Calculated properties

With PBEsol, we obtain for PtPdTe2Se2 [Pm, #6] (+2.4% [010] uniaxial strain, lateral dimensions fixed) a mean distance to the nearest neighbour of 2.599 Å, a shortest distance from Pd to its first shell of neighbours of 2.589 Å and a longest distance from Pd to its first shell of neighbours of 2.680 Å.
Calculations on Cd6S3Se2Te [Cm, #8] (+1.6% [010] uniaxial strain, lateral dimensions fixed) with PBEsol yield a mean distance to the nearest neighbour of 2.588 Å, a shortest distance from Te to its first shell of neighbours of 2.767 Å and a longest distance from Te to its first shell of neighbours of 2.799 Å.